Calculated properties

r2SCAN+rVV10//rev-vdW-DF2 gives CH₂NH* → CHNH* + H* on Al/Ru-terminated RuAl(110) (remark: not checked against measurements; the slab's lower magnetic state isn't used) an energy of reaction with all species adsorbed separately of -0.63 eV.
r2SCAN+rVV10 gives a free-standing (111) slab of polar orthorhombic (Pca21) HfO₂ with 6 cation layers (polar axis c, with 1 × (OH⁻ added on the positive face and H⁺ added on the negative face), doped with 2 Gd for Hf and 1 O vacancy per 45 Å² cell, dopants in the outermost cation layer at the polarization's positive face) (remark: not checked against measurements; includes a lasting rearrangement of the host) an average bond-vector distortion on doping, cation layer 1 counted from the P⁺ face of 0.53 angstrom, an average bond-vector distortion on doping, cation layer 2 counted from the P⁺ face of 0.11 angstrom, an average bond-vector distortion on doping, cation layer 3 counted from the P⁺ face of 0.03 angstrom, an average bond-vector distortion on doping, cation layer 4 counted from the P⁺ face of 0.01 angstrom, an average bond-vector distortion on doping, cation layer 5 counted from the P⁺ face of 0.00 angstrom and an average bond-vector distortion on doping, cation layer 6 counted from the P⁺ face of 0.00 angstrom.
r2SCAN+rVV10//rev-vdW-DF2 gives the surface reaction CH₂CHCH₂* → CH₂CHCH* + H* over θ-CuAl₂(101) (Al/Cu termination) (remark: the same calculation in rev-vdW-DF2 missed its lab check; the surface itself rearranges) an activation energy (E_a) relative to the adsorbed reactant state of 1.16 eV.
HISS gives an O vacancy with added NH near the interface of amorphous Al₂O₃ on amorphous In₃GaZn₂O₈ (0.4 Å into the amorphous In3GaZn2O8 from interface 1) (remark: one site in one model; the passivant doesn't stay bonded at the defect; includes a wider rearrangement of the stack; an unsure charge correction; the same calculation in HSE06 missed its lab check) a defect level (+6/+3) above E_V of a-In₃GaZn₂O₈ of 1.70 eV.
PBEsol on HSE06 geometries predicts that C on O's site next to Y on Zr's site in HfZrO4 [Pc] (polar orthorhombic phase, Hf and Zr in alternate (001) planes, charge +2, spin 1/2, on the O site with 2 Hf and 2 Zr at a mean 2.19 Å, about C1 symmetry, nucleus: O with 1 C at 1.38 Å, 2 Zr at 2.16 to 2.50 Å and 1 Hf at 2.30 Å, 1.38 Å from the atom with the most spin) has an isotropic hyperfine interaction with the oxygen-17 nucleus of -3.67 MHz, an anisotropic part b of the ¹⁷O hyperfine interaction (A∥ = a_iso + 2b) of -15.1 MHz, a ¹⁷O nuclear quadrupole coupling e²Qq/h of -6.06 MHz and a spin density integrated over the atom's Voronoi cell of 0.095 electrons.
HSE06-D3(BJ)//r2SCAN+rVV10 predicts that the reaction AsH3(g) + Cl* → AsH2* + HCl(g) (exchange with a surface group; the molecule's H atom bonds to the surface group's Cl atom, and the rest of the molecule stays on the surface) at a surface Ga atom at the trench's edge on β2(2×4) reconstruction of otherwise bare GaAs(001) (a neighbouring As bears H, 2.55 nm² cell) (remark: not checked against measurements) has an adsorption energy of the reactant before it reacts (negative values mean binding) of -0.92 eV, a reaction energy ΔE, separated reactants → separated products of 0.33 eV, a reaction energy excluding product desorption (separated reactants to adsorbed products) of -0.11 eV and a desorption energy of the gaseous product of 0.44 eV.
rev-vdW-DF2 gives the band of the C-C stretch of CH bonded to two C and Hf (mixed with the rock of CH3 bonded to N; the lower in wavenumber of 2 such; one mode per cell) at the reacting site after the step HfCp(NMe2)3 → Hf(C5H5)(NMe2)2* + NMe2* on Si(100)-p(2×2) (clean, buckled dimers) (1.2 nm² cell) (remark: the product may have lower forms) a harmonic wavenumber of 1117 cm⁻¹.
TASK gives a Si dangling bond (backed by three Si, a model of the Pb1 centre) with added S near the interface of Si4O5N2 on Si(001) (1.1 Å into the Si from interface 2) (remark: one site in one model; shallow levels aren't counted; a lower structure may be missing; the passivant also bonds to other atoms) a stable charge state at the Si VBM of 1 e and an equilibrium charge state at E_F = E_C in Si of -1 e.
r2SCAN predicts that a Zn atom (bonded to 5 O; to 4 O without the defect; 2.35 Å from the defect) at interstitial H (charge -1; as a hydroxyl; nearest metals Zn at 2.4 Å, Zn at 2.4 Å, Zn at 2.4 Å, Ga at 2.6 Å and In at 2.7 Å) in amorphous mixed oxide of indium, gallium and zinc in the atomic proportions 1:3:2 (remark: such values missed their lab check; a learned potential made the glass; metals trap two of the electrons, and in HSE06 such forms are almost never as stable as charge +1; includes a lasting rearrangement of the glass) has a ⁶⁷Zn quadrupole coupling C_Q (eQV_zz/h) of -21.1 MHz and a quadrupole asymmetry parameter η of 0.87.
r2SCAN gives Zn₂SnO₄ (P₄₁₂₂) with Ce replacing 6.25% of the Zn atoms, i.e. 1.5×10²¹ Ce atoms per cm³ (periodic array of neutral dopants, site beside 4 O, at the undoped r2SCAN lattice, site symmetry 2, no spin-orbit coupling) (remark: not checked against measurements) a M_rms·V_cell for dopant scattering of electrons (q = 0.81 Å⁻¹, states 1.69 eV from E_c) of 9 eV Å³.
r2SCAN gives the N-doped Σ17(410)[001] symmetric tilt grain boundary in fcc Cu (most stable interstitial site, one solute atom per 0.79 nm²) (remark: this method missed its lab check) an energy change on moving the solute from an interstitial site in bulk Cu to the segregation site of -1.07 eV.
DD-r2SCAN predicts that the Mo-Al pair (Mo_{In}–Al_{In}) in bixbyite In₂O₃ [Ia-3] (in its lowest form at each charge) (remark: not checked against measurements) has a V_rel (q = +2, E_F = VBM) of -11.7 Å³ and a V_rel (q = +2, E_F = CBM) of -0.3 Å³.
TASK on r2SCAN geometries gives CdTe (F-43m) with Sb on 3.12% of the Te sites (4.5×10²⁰ cm⁻³) (periodic array of neutral dopants, at the undoped r2SCAN+rVV10 lattice, no spin-orbit coupling) (remark: the same calculation in HSE06 missed its lab check) a calculated doping-induced change in the separation of the host-like conduction and valence band edges of -0.106 eV.
r2SCAN+rVV10//rev-vdW-DF2 gives HCHO_ads on rhodium (100) (remark: the same calculation in rev-vdW-DF2 missed its lab check on binding energies) a harmonic-oscillator adsorption free energy at 10 Pa, 200 °C of -0.59 eV, a harmonic-oscillator adsorption free energy at 10 Pa, 300 °C of -0.32 eV and a harmonic-oscillator adsorption free energy at 10 Pa, 400 °C of -0.06 eV.
r2SCAN on r2SCAN+rVV10 geometries gives a surface Pd atom (bonded to H and 9 Pd; level with the adsorbate-free surface's top heavy atom; one of 6 alike) beside reacted GeH4 (split into GeH (on Pd) and 3 × H (on Pd)) on adsorbate-free Pd(111) (coverage 0.95 per nm²) (remark: other products may be lower) a ground-state Bader charge of Pd of 0.00 e and a net Bader charge of the core-ionized palladium atom, core-hole charge included of 0.18 e.
r2SCAN molecular dynamics predicts that the recoil ejection of F from the surface of rearranged form of amorphous HfO2 with F (kick along the outward normal to the F atom, which has 2 F-Hf bonds to the surface and lies 1.66 Å below the highest atom, 1.19 nm² cell at 0 K, one trajectory after a recoil of 10.02 eV) (remark: a learned potential made the glass) has a ΔE_pot at 55.55 fs of 7.20 eV and a ΔE_pot at 68.13 fs of 7.46 eV.
LDA predicts that zinc blende Zn0.67Mg0.33O with Li on 4.17% of the cation sites and compensating vacancies on 2.08% of the O sites (stress-free, one quasi-random Zn30Mg16Li2O47 cell) (remark: the same calculation in HSE06 missed its lab check) has a calculated E_gap (counting any defect levels) of 1.4 eV.
r2SCAN molecular dynamics gives the recoil ejection of N from the surface of monolayer hexagonal BN (h-BN), freestanding (kick 50° from the outward normal at a random open azimuth to the N atom, which has 3 N-B bonds to the surface and is outermost, 4.06 nm² cell at 0 K, one trajectory after a recoil of 21.58 eV) a local moment μ_N (within atomic spheres, t = 49.57 fs) of 1.80 μB.
rev-vdW-DF2 predicts that HCHO* dissociation to HCO* + H* on PF₃/Mo(110) with 3.6 PF₃ species/nm² (1.12 nm² cell) (remark: this method missed its lab check on clean surfaces' barriers; any barrier to entering the layer is left out) has a transition-state level on the energy profile, with the gas-phase reactant as zero of -2.05 eV.
HSE06 on r2SCAN geometries predicts that a Ga atom (bonded to 4 O at 1.81 to 1.89 Å) (the 3rd highest in coupling of 3 such) in amorphous mixed oxide of indium, gallium and zinc in the atomic proportions 2:3:1 (defect-free, quenched sample 4) (remark: such values missed their lab check; a learned potential made the glass) has a ⁷¹Ga quadrupolar coupling constant C_Q of -22.1 MHz.
harmonic transition-state theory on rev-vdW-DF2 gives CH₂CH* → C₂H₂* + H* on D0₂₃-ZrAl₃(110), Al-terminated (remark: this method missed its lab check on barriers) a decadic logarithm of the forward rate coefficient in s⁻¹ at 200 °C of 5.4, a decadic logarithm of the forward rate coefficient in s⁻¹ at 300 °C of 6.7, a decadic logarithm of the forward rate coefficient in s⁻¹ at 400 °C of 7.5 and a common logarithm of the rate constant of the back reaction in s⁻¹ per site, at 300 °C and unit coverages of 4.5.
r2SCAN ΔSCF on HSE06 geometries gives an added Hf atom (bonded to 6 O at 1.95 to 2.24 Å; 2.9 Å into the amorphous InGaZnO4 from the interface) at Hf on Ga's site with added H (charge +2; 2.3 Å into the amorphous InGaZnO4 from the interface) in a stack of a-HfO₂ on a-InGaZnO₄ (remark: atoms' shifts narrowly missed their lab check; one small model of the interface; includes a wider rearrangement of the stack; the band offset between the layers probably has the wrong sign) a Hf 4f binding energy relative to gas-phase HfF₄ (solid referenced to the valence band maximum of amorphous InGaZnO₄, gas to the vacuum level) of -10.46 eV.
r2SCAN on HSE06 geometries predicts that Ir incorporated on the Ti sublattice (Ir_{Ti}) in antiferrodistortive TiSrO₃ (charge 0, spin 1/2, about C1 symmetry, nucleus: Ti with 6 O at 1.88 to 2.03 Å, 3.91 Å from the atom with the most spin, mean of 2 alike) (remark: some of the distortion may be the host's own) has a spin density integrated over the atom's Voronoi cell of 0.002 electrons.
r2SCAN gives Co incorporated on the Ga sublattice (Co_{Ga}) in cubic ordered Ga₀.₇₅Al₀.₂₅P [P-43m] (an ordered alloy) (remark: this charge state isn't settled) a Bader charge of the Co atom in charge state 0 of 0.53 e.
transition-state theory on r2SCAN+rVV10 predicts that the reaction Si-C + HCl → Si-Cl + H-C of one molecule with one Si-C bond in non-crystalline silicon oxycarbide containing 9 atom % C but no H (simulation cell Si₄₂C₁₀O₆₄) (at one 1.89 Å bond picked as typical, with the attacked Si bonded to 2 O and 2 C, and the leaving C to 4 Si at angles of 82°, 112° and 120° to the bond) (remark: not checked against measurements; the glass is a bond-switching model; may be several orders of magnitude too high; no tunnelling or back reaction) has a log₁₀ k (k in s⁻¹, from the reactant complex, 25 °C) of -41.5 and a base-10 logarithm of the per-bond reaction rate in s⁻¹ under equilibrium with the gas phase (p = 1 bar, T = 25 °C) of -41.8.
rev-vdW-DF2 predicts that N out-diffusion at the stepped Ru(10-15) surface (1.0 N atoms/nm², from its most stable site 2.15 to 4.3 Å deep to that up to 2.15 Å deep) (remark: this method missed its lab check) has an overall activation energy (no ZPE) of 1.11 eV, a zero-point energy (ZPE) contribution to the activation barrier of 0 eV and a ν_0(300 °C) of 5.9e+12 s⁻¹.
HSE06 ΔSCF on r2SCAN geometries predicts that the O atom (of those within 4 Å) whose 1s level changes most at an O vacancy holding one H (charge -1; with two electrons trapped on metals) in amorphous In-Zn-O with In:Zn = 1:1 (remark: not checked against measurements; a learned potential made the glass; most sites may ionize in a larger cell; some sites aren't minima in HSE06; most sites are probably less stable than at charge +1) has an O 1s binding energy shift scatter (1σ, 18 sites) of 0.45 eV.
transition-state theory with Eckart tunneling on CCSD(T)//ωB97X-D3(BJ) gives the gas-phase oxidative addition Ru(CO)4 + HF → RuHF(CO)4 (remark: the same calculation in ωB97M-V missed its lab check on rates; may be far slower at low pressure; its basis overbinds saddles with such heavy atoms, so the barrier is probably too low) a log₁₀[k_∞(100 °C)/(cm³ molec⁻¹ s⁻¹)] of -23.5, a log₁₀[k_∞(200 °C)/(cm³ molec⁻¹ s⁻¹)] of -21.3, a log₁₀[k_∞(300 °C)/(cm³ molec⁻¹ s⁻¹)] of -19.9 and a log₁₀[k_∞(400 °C)/(cm³ molec⁻¹ s⁻¹)] of -18.8.
HSE06 predicts that the Cl-Be pair (Cl_{C}–Be_{Si}) in 4H-SiC (4H polytype, charge 0, spin 1/2, on the hexagonal site of C and the quasi-cubic site of Si, about C1 symmetry, nucleus: Cl with 3 Si at 2.21 to 2.50 Å and 1 Be at 2.23 Å, part of the defect, 2.5 Å from the atom with the most spin) (remark: the isotropic part lacks core polarization; in a test radical the isotropic part was over 25% off the all-electron value) has an isotropic hyperfine parameter A_iso of chlorine-35 of 50.3 MHz and an anisotropic ³⁵Cl hyperfine parameter b (A∥ = a + 2b) of 2.13 MHz.
ωB97M-V/SMD//B3LYP-D4 with 12 explicit outer waters and a learned potential's vibrations gives the aqueous conversion of [Ti(H3SiO4)2(OH)3(H2O)]⁻ (octahedral, singlet, ligand bound by 2 O, protonated at O ×6) to [TiO(H3SiO4)2(OH)]⁻ (tetrahedral, singlet, ligand bound by 2 O, protonated at O ×6) (balanced by liquid water; ligand, in any protonation state: silicate) (remark: not checked against measurements; unsure by about 10 kJ/mol) a standard Gibbs energy difference (products − reactants) at 25 °C of 2.0 kJ/mol.
rev-vdW-DF2 on r2SCAN+rVV10 geometries predicts that one CO2 molecule in a-As₂Se₃ (at one cell's lowest site, centred 2.81 Å from the nearest atom of the undisturbed glass, closest contact O to As 3.11 Å) (remark: not checked against measurements; a learned potential made the glass) has a gas insertion energy E_ins (w.r.t. the free gas, negative for binding) of -0.19 eV.
harmonic transition-state theory on rev-vdW-DF2 gives the reaction IrCp(CO)2* + O* → Ir(cyclo[CCHCHCHCH])(CO)2* + OH* on Ir(100) (remark: this method missed its lab check on barriers; an adsorbate's ring lies on the surface, and has nearly left its metal) a log10(k_f/s⁻¹) at 200 °C, per site at unit coverages of -0.7, a log10(k_f/s⁻¹) at 300 °C, per site at unit coverages of 1.7, a log10(k_f/s⁻¹) at 400 °C, per site at unit coverages of 3.4 and a common logarithm of the rate constant of the back reaction in s⁻¹ per site, at 300 °C and unit coverages of -4.2.